{"compound": "Rh(111)/double-layer graphene coincidence interface containing Ti", "system": "0.81 nm² per solute atom, 13:16 coincidence of surface unit cells, 13.9° in-plane rotation, strain in graphene of -1.6% and -1.6%", "method": "r2SCAN+rVV10", "remark": "not checked against measurements; an idealized interface, with no sites tried inside the graphene; the host has moments that may be an artifact", "free-surface segregation energy from a substitutional site in bulk Rh (negative if bound) (solute on the graphene fracture surface) [eV]": 6.09}